{"compound": "an intermediate of the gas-phase ligand exchange Ni(acac)2 + Al(CH3)2Cl → Ni(acac)Cl + Al(acac)(CH3)2", "system": "triplet, with both the old and the new bonds; acac: acetylacetonate", "method": "ωB97X-D3(BJ)", "remark": "a ground state's spin is unsure", "entropy relative to the separated reactants at 298 K and 1 bar [J/(mol K)]": -195.1}
{"compound": "intermediate of the gas-phase reaction Ru(EtCp)(dmpd) + Si(NH2)4 → Ru(dmpd)(NH2) + Si(NH2)3(cyclo[C(CH2CH3)CHCHCHCH])", "system": "singlet, with both the old and the new bonds; second reactant: a molecular model of an amino group; surface modeled: silicon nitride; dmpd: 2,4-dimethylpentadienyl", "method": "ωB97X-D3(BJ)", "entropy relative to the separated reactants at 298 K and 1 bar [J/(mol K)]": -217.8, "length of the additional Ru-N bond between the two reactants [Å]": 2.10, "Ru-N Mayer bond order (extra bond between the reactants)": 0.57, "Hirshfeld partial charge summed over the first reactant's atoms [e]": 0.02}